First-principles data

crystal; space group; theory; high-frequency dielectric constant ε∞ (r2SCAN)
hexagonal K₂SiF₆; P6₃mc; DFT (r2SCAN); 1.87
Be2B2O5; Pna21; DFT (r2SCAN); 2.90
Li₂SrTe₂; P3̄m1; DFT (r2SCAN); 4.99
AgAl₃S₅; P1; DFT (r2SCAN); 4.99
Ba₂CaF₆; P6̄2m; DFT (r2SCAN); 2.47
RbBi₂IF₆; Cmmm; DFT (r2SCAN); 3.47
MgZn₂BeTe₄; I4̄; DFT (r2SCAN); 6.82
Na₂GeP₂; Ibam; DFT (r2SCAN); 6.61
Rb₂O; P2₁/c; DFT (r2SCAN); 3.30
ordered CsHg₀.₅Cd₀.₅F₃; Fm3̄m; DFT (r2SCAN); 2.68
Hg₂PtI₆; P1̄; DFT (r2SCAN); 6.58
ScI₃; R3̄; DFT (r2SCAN); 4.78
Fr₃AlCl₆; P2₁/m; DFT (r2SCAN); 2.65
Sr₂ScF₇; P2₁/c; DFT (r2SCAN); 2.36
NaCuS; P4/nmm; DFT (r2SCAN); 6.05
ordered In₀.₇₅Ga₀.₂₅P; I4̄2m; DFT (r2SCAN); 9.71